Simulation summary

Calculations on Fe substituting for V (next to 4 Mo, 4 Pd and 6 V) in V3Mo2Pd [P4/mmm] (1 in 12) with GGA-PBEsol yield a substitution energy of 0.33 eV.

With r²SCAN, we obtain for Zn substituting for In in MgInGaO4 [Imma] (1 in 4) a substitution energy of 2.10 eV.

With HSE06+D3(BJ), we obtain for I substituting for Cl in N5S5Cl [C2/c] (1 in 4) (remark: doubtful: it includes the strain energy of another functional's geometry) a substitution energy of 0.45 eV.

With PET-OMAD-S (machine-learned potential), we obtain for Ga substituting for Si (4-fold site) in La2AuCu4Si3 [C222] (1 in 9) a substitution energy of 0.05 eV.

With BLYP, we obtain for a W dopant on a vanadium site (W$_\text{V}$) in V$_{2}$MoB$_{6}$ [P6/mmm, hexagonal] (1 in 6) (remark: doubtful: it includes the strain energy of another functional's geometry) a substitution energy of 1.95 eV.

With HSE, we obtain for Pb substituting for Mg (site 2 of 3) in SrMg9Y2 [C2/m] (1 in 27) (remark: doubtful: it includes the strain energy of another functional's geometry) a substitution energy of -0.82 eV.

Calculations on an In dopant on a Sn site (In$_\text{Sn}$) in PdAgSn$_{4}$ [P4/mmm, tetragonal] (1 in 16) with HSE (remark: doubtful) yield a substitution energy of -0.34 eV.

With GGA-PBEsol, we obtain for a Pd dopant on a Ni site (Pd$_\text{Ni}$) in MgNiSn$_{2}$ [Cmmm, orthorhombic] (1 in 9) a substitution energy of -0.76 eV.

With GGA-PBEsol, we obtain for Au substituting for Mg in MgZnSi2P4 [I-4] (1 in 5) a substitution energy of 1.51 eV.

Calculations on Se substituting for P in B2PAs [Cm] (under +1.2% of biaxial strain in the (10-10) plane ({211} on the underlying cubic axes), 1 in 9) with GGA-PBEsol (remark: doubtful) yield a substitution energy of 2.06 eV.

Calculations on Zr substituting for Pt (next to 3 Pt and 3 Te) in mitrofanovite Pt3Te4 [R-3m] (1 in 12) with vdW-DF2 yield a substitution energy of -1.16 eV.

Calculations on a Co dopant on a Cu site (Co$_\text{Cu}$) (site 4 of 5) in Pt$_{6}$Cu$_{5}$ [P1, triclinic] (1 in 15) with HSE (remark: doubtful: it includes the strain energy of another functional's geometry) yield a substitution energy of -0.56 eV.

With LAK, we obtain for Ga substituting for In in Mg3RhIn3 [P63/mmc] (1 in 12) (remark: doubtful: it includes the strain energy of another functional's geometry) a substitution energy of 0.11 eV.

Calculations on Mn substituting for Nb in A15 Nb3Ge [Pm-3n] (1 in 24) with PET-OMat-S (machine-learned potential) yield a substitution energy of 0.53 eV.

Calculations on a Ca dopant on an In site (Ca$_\text{In}$) in delafossite CuInO$_{2}$ [R-3m, rhombohedral] (1 in 7) with r²SCAN yield a substitution energy of -2.47 eV.

With r²SCAN, we obtain for a Zn dopant on a Mg site (Zn$_\text{Mg}$) in MgLaNi$_{4}$ [F-43m, cubic] (1 in 4) a substitution energy of 0.02 eV.

With GGA-PBEsol, we obtain for a Mn dopant on a Bi site (Mn$_\text{Bi}$) in Bi$_{2}$Ge$_{3}$O$_{9}$ [P6$_{3}$/m, hexagonal] (1 in 4) a substitution energy of 0.57 eV.

Calculations on Ti substituting for Hf (6-fold site) in Hf2Rh [Fd-3m] (1 in 16) with r²SCAN yield a substitution energy of 0.05 eV.

With HSE, we obtain for Fe substituting for Cu in Sc2Rh5CuB2 [P4/mbm] (1 in 4) (remark: doubtful: it includes the strain energy of another functional's geometry) a substitution energy of -0.93 eV.

Calculations on Nb substituting for Cd in stannite Cu2CdSnS4 [I-42m] (1 in 4) with HSE (remark: doubtful: it includes the strain energy of another functional's geometry) yield a substitution energy of 1.18 eV.

Calculations on a H dopant on an O site (H$_\text{O}$) (site 2 of 2) in ramsdellite TiO$_{2}$ [Pnma, orthorhombic] (1 in 16) with HSE (remark: doubtful: it includes the strain energy of another functional's geometry) yield a substitution energy of 4.13 eV.

Calculations on a P dopant on a Te site (P$_\text{Te}$) (next to 5 Pb and 1 Sn) in Pb$_{3}$Sn$_{2}$HgTe$_{6}$ [Pm, monoclinic] (1 in 12) with GGA-PBEsol yield a substitution energy of 1.08 eV.

With GGA-PBEsol, we obtain for an As dopant on an O site (As$_\text{O}$) in Ba$_{2}$SrSeO$_{6}$ [Fm-3m, cubic] (1 in 24) a substitution energy of 6.88 eV.

Calculations on an Ag dopant on a Zn site (Ag$_\text{Zn}$) in Rh$_{2}$ZnSn$_{4}$ [R-3m, rhombohedral] (1 in 4) with r2SCAN+SOC yield a substitution energy of 0.17 eV.

With r²SCAN, we obtain for an I dopant on a Te site (I$_\text{Te}$) (next to 3 Ca and 3 Sr) in SrCa$_{2}$Te$_{3}$ [P-3m1, trigonal] (1 in 12) a substitution energy of 1.02 eV.

With HSE, we obtain for a Pt dopant on a Ge site (Pt$_\text{Ge}$) in post-perovskite MgGeO$_{3}$ (1 in 6) a substitution energy of 3.35 eV.

Calculations on an As dopant on an O site (As$_\text{O}$) (site 2 of 3) in WPO$_{5}$ [C2/c, monoclinic] (1 in 20) with WC (remark: doubtful: it includes the strain energy of another functional's geometry) yield a substitution energy of 4.80 eV.

Calculations on an O dopant on a N site (O$_\text{N}$) in Sr$_{4}$CaB$_{3}$N$_{6}$ [Im-3m, cubic] (1 in 12) with r²SCAN yield a substitution energy of -2.31 eV.

With BEEF-vdW, we obtain for a Zr dopant on a vanadium site (Zr$_\text{V}$) in Nb$_{7}$V [I4/mmm, tetragonal] (1 in 4) a substitution energy of 0.18 eV.

With r²SCAN, we obtain for Sc substituting for Ag in AgInTe2 [I-42d] (1 in 8) a substitution energy of -0.55 eV.

Calculations on a N dopant on an O site (N$_\text{O}$) (next to 1 Ru) in Ba$_{3}$Ru$_{2}$BiO$_{9}$ [P-3m1, trigonal] (1 in 18) with r²SCAN yield a substitution energy of 3.61 eV.

Calculations on a Si dopant on a Bi site (Si$_\text{Bi}$) in FeBi$_{2}$O$_{6}$ [P4$_{2}$/mnm, tetragonal] (1 in 8) with GGA-PBEsol (remark: doubtful) yield a substitution energy of -3.93 eV.